DFT-r2SCAN run on magnesium chromium oxide Mg₃Cr₂O₉ (Cmcm) (remark: with a line 90% as strong at 1022 cm⁻¹) finished: strongest infrared line = 898 cm⁻¹
DFT-r2SCAN run on lanthanum gadolinium tungsten oxide La₃GdW₆O₂₄ (P1) (remark: with a line 83% as strong at 627 cm⁻¹) finished: strongest infrared line = 653 cm⁻¹
DFT-r2SCAN run on FeGe16Si6O44(PO4) (P1) finished: strongest infrared line = 882 cm⁻¹, strength of the strongest infrared line = 3095 km/mol per formula unit, strength per volume of all the infrared lines = 52.23 km/mol per Å³, share of the strongest infrared line in the strength of all = 6 %, highest vibration at Γ, without the longitudinal shift = 1134 cm⁻¹